## N on O's site in a stack of monoclinic HfO₂(010) between TiN(001) electrodes with 7.5 more O per nm², 3-fold Hf-coordinated site in m-HfO₂, 7.4 Å from the electrode's outermost plane at interface 1, 9.4×10¹³ cm⁻²
LAK results
remark: one site in one model
defect charge state with EF aligned to the electrode Fermi level: -1 e
defect-to-electrode electron transfer (Bader charge analysis): -0.34
net Bader charge of the N atom: -1.72 e